We ran r²SCAN on MgAl2Ge2 [P-3m1] and found that its crystallographic density Dx is 3.78 g/cm^3, its energy above the lowest-energy combination of other phases is -26 meV per atom, its E_coh per atom is 3.46 eV atom⁻¹ and its Fermi-level density of states is 0.09 per eV per atom.
When NaAg3Ge2O6 [P6322] is calculated with r²SCAN, the crystallographic density Dx is 6.72 g/cm^3, the energy above the lowest-energy combination of other phases is -25 meV per atom and the E_coh per atom is 4.14 eV atom⁻¹.
We ran r²SCAN on RbKHf6Ti9C12O6 [P-31m] and found that its crystallographic density Dx is 7.22 g/cm^3, its energy above the lowest-energy combination of other phases is 37 meV per atom, its E_coh per atom is 7.08 eV atom⁻¹ and its Fermi-level density of states is 0.09 per eV per atom.
We ran r2SCAN+rVV10 on TlNdP2S7 [P2_1/c] and found that its crystallographic density Dx is 3.96 g/cm^3 and its energy above the lowest-energy combination of other phases is -19 meV per atom.